Computed values

According to ωB97M-V//ωB97X-D3(BJ), gaseous TeCl(NiPr2) (name: chloro(diisopropylamido)tellurium) has a Te 5p AO contribution to the ionized MO (vertical ionization) of 83 %, a Cl 3p AO contribution to the ionized MO (vertical ionization) of 12 % and an RMS radius of the vertically ionized orbital of 1.8 angstrom.